Simulation summary

Q: What does vdW-DF give for the (001) surface of Lu2TiO5 (space group Cmcm) (15.4 Å film) (remark: doubtful: it includes the strain energy of another functional's geometry)?
A: The surface energy is 1.38 J/m^2.

Q: What does HSEsol give for a (110) slab of tetragonal Sc4TiIr5 (space group P4/mmm, #123) (film thickness 6.5 Å) (remark: doubtful: it includes the strain energy of another functional's geometry)?
A: The surface energy is 2.34 J/m^2.